Calculated properties

4H-SiC, As(Si)-Sc(Si) pair, on a hexagonal Si lattice site and a quasi-cubic Si lattice site, respectively, total spin moment 1 μB in the +1 charge state and 0 μB in the 0 charge state; HISS; mass-weighted displacement ΔQ between the charge states (+1/0) 1.09 amu^½ Å; largest displacement of an atom between the charge states (+1/0) 0.13 Å
ZB GaAs, Na(Ga), μ_tot(q = -1) = 1 μB, μ_tot(q = -2) = 0 μB; DD-r2SCAN; mass-weighted displacement ΔQ between the charge states (-1/-2) 4.57 amu^½ Å; largest displacement of an atom between the charge states (-1/-2) 0.39 Å
α-quartz SiO2 (P3221, trigonal), Sn(Si)-Vac(Si) pair, μ_tot(q = 0) = 0 μB, μ_tot(q = -1) = 1 μB; HISS (remark: the same atoms are lower as another defect); mass-weighted displacement ΔQ between the charge states (0/-1) 7.20 amu^½ Å; largest displacement of an atom between the charge states (0/-1) 1.11 Å
beta-Ga2O3 (C2/m, monoclinic), Ti(Ga)-Vac(O) pair, Ga site: 6-fold O coordination, mean distance 2.00 Å, O site: 4-fold Ga coordination, mean distance 2.01 Å, net moment 0 μB (q = +3) and 1 μB (q = +2); DD-r2SCAN (remark: one charge is never the lowest (negative U); the pair isn't bound at some charges); mass-weighted displacement ΔQ between the charge states (+3/+2) 1.69 amu^½ Å; largest displacement of an atom between the charge states (+3/+2) 0.13 Å
C (Fd-3m), Ge on C's site next to interstitial H, net spin 0 μB at charge +1 and 1 μB at charge 0; HSE06 (remark: it has rearranged away from the named sites; the pair isn't bound at some charges); mass-weighted displacement ΔQ between the charge states (+1/0) 0.80 amu^½ Å; largest displacement of an atom between the charge states (+1/0) 0.39 Å
w-AlN, Ti(Al)-H(i) pair, μ_tot(q = 0) = 0 μB, μ_tot(q = -1) = 1 μB; r2SCAN; mass-weighted displacement ΔQ between the charge states (0/-1) 0.86 amu^½ Å; largest displacement of an atom between the charge states (0/-1) 0.09 Å
InGaZnO4 (P2/m, monoclinic), Si(Ga)-Vac(Ga) pair, ordered cations, spin moment of 1 μB in the +1 charge state and 0 μB in the 0 charge state; HISS (remark: one charge is never the lowest (negative U)); mass-weighted displacement ΔQ between the charge states (+1/0) 3.35 amu^½ Å; largest displacement of an atom between the charge states (+1/0) 0.23 Å
α-Al2O3 (R-3c, rhombohedral), La(Al), μ_tot(q = +1) = 1 μB, μ_tot(q = 0) = 0 μB; r2SCAN; mass-weighted displacement ΔQ between the charge states (+1/0) 1.14 amu^½ Å; largest displacement of an atom between the charge states (+1/0) 0.07 Å
cubic Y2O3 (Ia-3, cubic), Vac(Y), 6-coordinate Y site, mean Y–O bond length 2.28 Å, spin-only moments 3 μB (charge +2) and 2 μB (charge +1); HISS (remark: the spin is unsure); mass-weighted displacement ΔQ between the charge states (+2/+1) 2.77 amu^½ Å; largest displacement of an atom between the charge states (+2/+1) 0.18 Å
zincite (ZnO), As(O), μ_tot(q = +1) = 2 μB, μ_tot(q = 0) = 1 μB; r2SCAN; mass-weighted displacement ΔQ between the charge states (+1/0) 2.43 amu^½ Å; largest displacement of an atom between the charge states (+1/0) 0.13 Å
HfZrO4 (Pc, monoclinic), La(Zr)-Vac(O) pair, O site, 1 Hf + 2 Zr neighbours at a mean 2.11 Å, net moment 0 μB at charge +1 and 1 μB at charge 0; DD-r2SCAN; mass-weighted displacement ΔQ between the charge states (+1/0) 2.94 amu^½ Å; largest displacement of an atom between the charge states (+1/0) 0.29 Å
monoclinic HfO2 (P21/c), Mg on Hf's site next to a vacancy of O, on the O site with 3 Hf neighbours at a mean 2.08 Å, net spin 0 μB at charge 0 and 1 μB at charge -1, in a metastable form at charge 0; HISS; mass-weighted displacement ΔQ between the charge states (0/-1) 3.33 amu^½ Å; largest displacement of an atom between the charge states (0/-1) 0.16 Å